Computed values

Within HISS, Si on C's site near the interface of nitrided SiO2 on the polar faces of 4H-SiC (5.8 Å into the 4H-SiC from interface 2, the C face, (000-1), of 4H-SiC against nitrided SiO2, at a site bonded to 4 Si) (remark: one site in one model; the same calculation in HSE06 missed its lab check) is found to have a +1/0 CTL referenced to the 4H-SiC VBM of 0.46 eV.